Simulation summary

crystal, symmetry, theory, result
Hf2VS3Te3, P3m1, rVV10, formation energy per atom -0.98 eV atom⁻¹
AlB2-type MgB2, P6/mmm, r²SCAN-L, density of states within about 0.4 eV of the Fermi energy 0.223 states/eV per atom
CoRu3Ni4, P4/mmm, MACE-MPA-0 (machine-learned potential), frequency of the lowest Γ-point optical mode (negative values denote imaginary frequencies) 76.29 cm-1
LiTiRhSi, F-43m, LDA (VWN), theoretical band gap Eg 0.99 eV